First-principles data

α-niobium hemicarbide(100) (Pnma, #62), 10.9 Å thin film
functional: DFT-PBE
DOS within ~0.2 eV of E_F: 0.693 states/eV per atom

Co1 Fe1(001) (P2/c, #13), 8.0 Å thin film
functional: DFT-PBE
DOS within ~0.2 eV of E_F: 0.920 states/eV per atom
electron spin polarization in an energy window around E_F: -62.22 %
largest on-site spin moment: 2.964 μ_B

HfTiN (Cmmm), (010) surface, 7.5 Å film
functional: DFT-PBEsol
DOS within ~0.2 eV of E_F: 0.926 states/eV per atom

cobalt monoaluminide (R-3m, #166)
functional: DFT-PBEsol
DOS within ~0.2 eV of E_F: 0.922 states/eV per atom
⟨v_F⟩: 3.388 10⁵ m/s
electron spin polarization in an energy window around E_F: -27.34 %
largest on-site spin moment: 0.645 μ_B